{"compound": "Sc5Ru4In", "space_group": "P4/mmm", "system": "(101) surface, 9.4 Å film", "method": "r²SCAN+rVV10", "E_surf [J m-2]": 2.34}
{"compound": "Zr2TiVTe8", "space_group": "C2/m", "method": "MN15-L", "DOS near EF (about ±0.4 eV) [states/eV per atom]": 0.430, "electron spin polarization in an energy window around EF [%]": 40.41, "maximum local spin moment [Bohr magnetons]": 2.168}